## Be$_2$AuGaSe$_4$ (space group No. 121)
MACE-MPA-0+D3(BJ) (machine-learned potential) results
bulk modulus: 73 GPa

## Ba$_2$Ra$_4$As$_3$I$_3$ (space group No. 2)
GGA-PBEsol results
bulk modulus: 25 GPa

## Na2CaHfTe4 (space group P2/m, No. 10)
PET-OMAD-S (machine-learned potential) results
bulk modulus: 29 GPa

## KHSe (space group R3m)
r2SCAN meta-GGA results
bulk modulus: 15 GPa